{"compound": "rock-salt TiC", "space_group": "Fm-3m", "system": "(001) surface, 12.9 Å film", "method": "PBEsol", "surface energy σ [J/m²]": 1.87, "expt.": "TiC (Fm-3m): mean surface energy = 1.19 J/m² (face)"}
{"compound": "chalcopyrite CuInTe₂", "system": "(110) face, film 8.9 angstroms in thickness", "method": "PBEsol+D3", "surface energy σ [J/m²]": 0.57}
{"compound": "CoNi₂Si₆", "space_group": "I4/mmm", "system": "(100) face, film 5.7 angstroms in thickness", "method": "PBEsol", "surface energy σ [J/m²]": 1.75}
{"compound": "CoCu", "space_group": "Pmmn", "system": "(001) face, film 5.0 angstroms in thickness", "method": "PET-OMat-S (machine-learned potential)", "surface energy σ [J/m²]": 1.82}
{"compound": "Pb₃S₂Se", "space_group": "P3̄m1", "system": "(112̄0) face, film 8.4 angstroms in thickness", "method": "LDA", "surface energy σ [J/m²]": 0.44}
{"compound": "B19 TiPt", "system": "(001) face, film 14.5 angstroms in thickness", "method": "PBE", "remark": "doubtful: it includes the strain energy of another functional's geometry", "surface energy σ [J/m²]": 1.92}
{"compound": "InGaAlN3", "space_group": "P3m1", "system": "(11-20) surface, 6.6 Å film", "method": "LDA", "remark": "doubtful: it includes the strain energy of another functional's geometry", "surface energy σ [J/m²]": 1.72}
{"compound": "wurtzite BN", "system": "(101̄0) face, film 15.5 angstroms in thickness", "method": "non-SCC DFTB+LJ (tight binding)", "surface energy σ [J/m²]": 1.17}